First-principles data

When cadmium replacing cobalt (CdCo) in Mn2FeCoN4 [I-4] (on 1 of 4 sublattice sites) is calculated with r²SCAN-L (remark: doubtful: it includes the strain energy of another functional's geometry), the substitutional energy is 2.02 eV.
When the (010) BaMo2F8 surface [Immm] (4.2 Å thin film) is calculated with HSEsol (remark: not the ground state), the calculated band gap Eg is 3.37 eV.
When the (11-20) ordered In0.5Ga0.5P surface [R-3m] (4.0 Å thin film) is calculated with HISS+SOC, the IP is 5.49 eV.
We ran PBEsol on the (110) BaSr2CrF8 surface [P-1] (3.5 Å thin film) and found that its electron affinity (EA) is 2.51 eV.
When the (100) surface of Nb3AsP2 [Fdd2] (5.9 Å film) is calculated with PBEsol, the surface energy γ is 2.34 J/m^2.
When Rh substituting for Mg in wolframite-type MgWO4 [P2/c] (1 in 4) is calculated with r2SCAN, the total spin moment per cell is 1 Bohr magnetons and the highest spin moment of any atom is 0.587 Bohr magnetons.
When gold replacing molybdenum (AuMo) (site 1 of 2) in beta-MgMoO4 (on 1 of 4 sublattice sites) is calculated with AM05, the calculated occupied-unoccupied gap is 0.499 eV.
When BaMg2PtAu [Fmm2] is calculated with r2SCAN, the volume per atom is 23.9 Å³ per atom.
We ran MACE-MPA-0 (machine-learned potential) on IrAlO4 [Cmmm] and found that its Hill-averaged shear modulus GH is 61.91 GPa, its Hill-averaged Young's modulus is 166.0 GPa, its Poisson's ratio (Hill) is 0.341, its vL (polycrystal) is 5.759 km s⁻¹, its transverse acoustic velocity vT in polycrystalline form is 2.833 km s⁻¹ and its Debye temperature derived from elastic moduli is 437.3 K.
We ran r2SCAN on Cs2PdHgCl6 [I4/mmm] and found that its formation enthalpy is -1.43 eV per atom.
When CaY2Au3 [P4/mmm] is calculated with r2SCAN, the unit cell dimension a is 3.590 Å and the lattice constant c is 10.84 Å.
We ran r²SCAN+D3(BJ)-ATM on SrMo15 [R-3m] (far pair) and found that its near-Fermi-level density of states (DOS, window half-width ≈ 0.4 eV) is 0.617 states/eV per atom.